Calculations on the elementary step CH₃CHOH* + * → CH₂CHOH* + H* on Mo(110) with harmonic transition-state theory on optB88-vdW//rev-vdW-DF2 (remark: the same calculation in rev-vdW-DF2 missed its lab check on barriers) yield a log₁₀ of the forward rate constant kf (s⁻¹) at 200 °C of 9.2, a log₁₀ of the forward rate constant kf (s⁻¹) at 300 °C of 9.9, a log₁₀ of the forward rate constant kf (s⁻¹) at 400 °C of 10.3 and a lg(k_rev/s⁻¹) at 300 °C, site-normalised, unit coverages of 5.0. With r2SCAN-D4//PBE0-D3(BJ), we obtain for the gas-phase reaction Al(CH2CHCH2)I2 → AlI2 + CH2CHCH2 (remark: not checked against measurements) a reaction enthalpy at 298 K of 233.8 kJ mol⁻¹. With scalar-relativistic r2SCAN, we obtain for a free pair of neutral lithium and niobium atoms (lowest-lying electronic state obtained) a ΔE from the lowest to the next-lowest electronic configuration found at R = 1.5 Å of 0.52 eV, a ΔE from the lowest to the next-lowest electronic configuration found at R = 1.6 Å of 0.72 eV, a ΔE from the lowest to the next-lowest electronic configuration found at R = 1.8 Å of 0.63 eV, a ΔE from the lowest to the next-lowest electronic configuration found at R = 2 Å of 0.48 eV and a ΔE from the lowest to the next-lowest electronic configuration found at R = 2.2 Å of 0.32 eV. With r2SCAN on HSE06 geometries, we obtain for Vac_C-Vac_C in diamond (C) (charge 0, spin 1, about C2 symmetry, nucleus: C with 4 C at 1.54 to 1.56 Å, 4.4 Å from the atom with the most spin, mean of 2 alike) (remark: the ground state is unsure; may be spin-contaminated) an atomic spin population (Voronoi partitioning) of -0.021 electrons.